Calculated properties

Compound & Space group & System & Theory & Remark & Result \\
\hline
RbGeBr$_{2}$I & P2$_{1}$/m & neutral iodine vacancy, 30-atom supercell, referenced to the pure elements & BEEF-vdW & doubtful: it includes the strain energy of another functional's geometry & formation enthalpy 2.21 eV \\
aluminum niobate (AlNbO$_{4}$) & I4$_{1}$md & (110) slab, film 9.1 angstroms in thickness & PBEsol & - & surface energy 0.99 J/m2 \\
titanium monotelluride (TiTe) & Pnma & phosphorus-for-tellurium substitution, 1 of 16 replaced & PBEsol & - & substitution energy E$_{sub}$ -0.51 eV \\
MgHg$_{2}$SeTe$_{2}$ & Cm & (010) slab, film 4.5 angstroms in thickness & MS0 & - & electron affinity (EA) 3.62 eV \\
Hf2AlSi2 & Immm & (100) surface, 9.6 Å film & r2SCAN+rVV10+SOC & - & workfunction 4.48 eV \\
γ-Nb$_{4}$N$_{3}$ & - & boron-for-nitrogen substitution (site 2 of 2), 1 of 15 replaced & r2SCAN & - & cell parameter a 4.406 Å; unit-cell parameter c 8.659 Å; ⟨d$_{NN}$⟩ (dopant site, 6-fold coordination) 2.188 Å; volumetric strain based on volume per atom 0.990 % \\
intermetallic LaScAgGa & F$\bar{4}$3m & (110) slab, film 7.6 angstroms in thickness & HISS & - & computed E$_{gap}$ 0.00 eV \\
B2 LaAg & - & - & HSE06 & - & average DOS within approximately ±0.4 eV of the Fermi level 0.789 states/eV per atom \\
CdHg4S2Se3 & Imm2 & (100) surface, 8.5 Å film & r2SCAN & - & valence band maximum below the vacuum level 5.69 eV \\
Ga2AlNAs2 & Cm & (010) surface, 7.5 Å film & r2SCAN+SOC & - & valence band maximum below the vacuum level 5.43 eV \\
SrRhSn & P4/nmm & (100) surface, 13.4 Å film & PBEsol & - & surface energy 0.78 J/m2 \\
manganese chromium aluminum boride (MnCr$_{3}$Al$_{4}$B$_{4}$) & Cm & - & PET-OMat-S (machine-learned potential) & - & heat of formation -0.37 eV per atom \\
intermetallic RhZnSn & F$\bar{4}$3m & - & PET-OMAD-S (machine-learned potential) & - & frequency of the lowest Γ-point optical mode (negative values denote imaginary frequencies) 152.6 cm-1 \\
intermetallic CaRhAl$_{5}$ & P4/mmm & cadmium-for-aluminum substitution (12-fold site), 1 of 20 replaced & PET-MAD-S 1.6 (machine-learned potential) & - & substitution energy E$_{sub}$ 0.26 eV \\
Sn2Zr3Se8 & C2/m & - & PBEsol & doubtful: the gap is so narrow that the bands may be inverted & effective mass of electrons 0.28 m_0 \\
indium telluride (In$_{3}$Te$_{4}$) & R$\bar{3}$m & bismuth-for-indium substitution (site 1 of 2), 1 of 12 replaced & r2SCAN+D3(BJ) & - & substitution energy E$_{sub}$ 0.69 eV \\
WMoGeSi$_{3}$ & Cmcm & - & MACE-MPA-0 (machine-learned potential) & - & Voigt–Reuss–Hill shear modulus 171.9 GPa; Young's modulus (Voigt–Reuss–Hill average) 418.2 GPa; isotropic Poisson ratio (VRH) 0.217; polycrystalline longitudinal sound velocity 7.403 km s⁻¹; transverse wave speed c$_{T}$ in a polycrystalline solid 4.452 km s⁻¹; Debye temperature from elastic constants 609.2 K \\
Rh2NiInB & P4/mmm & - & HSE06 & doubtful: the average over energy may be far from the value at the Fermi level itself, and can even change the other way & average DOS within approximately ±0.4 eV of the Fermi level 0.155 states/eV per atom \\
tantalum molybdenum chromium nitride (Ta$_{2}$MoCrN$_{4}$) & P$\bar{6}$m2 & (11$\bar{2}$0) slab, film 7.1 angstroms in thickness & vdW-DF2 & doubtful: it includes the strain energy of another functional's geometry & surface energy 1.92 J/m2 \\
cubic potassium tantalate & - & chlorine-for-oxygen substitution, 1 of 24 replaced & r2SCAN & doubtful & substitution energy E$_{sub}$ 4.20 eV \\
intermetallic In$_{2}$CuAu$_{3}$Sn$_{3}$ & P3m1 & (11$\bar{2}$0) slab, film 6.9 angstroms in thickness & r2SCAN & - & average distance from each atom to its closest neighbor 2.734 Å; slab thickness between the outermost nuclei 5.158 Å; shortest interatomic distance 2.586 Å \\
Sc4HfAl2 & R-3m & (10-11) surface, 8.2 Å film & r2SCAN & - & workfunction 2.87 eV \\
hafnium tungsten silicide (HfWSi) & Pnma & gallium-for-silicon substitution, 1 of 8 replaced & LDA & - & average DOS within approximately ±0.4 eV of the Fermi level 0.366 states/eV per atom \\
niobium molybdenum nitride (Nb$_{3}$MoN$_{4}$) & Amm2 & carbon-for-nitrogen substitution (next to 1 Mo and 5 Nb), 12.5% C doping & r2SCAN & - & average DOS within approximately ±0.4 eV of the Fermi level 0.135 states/eV per atom \\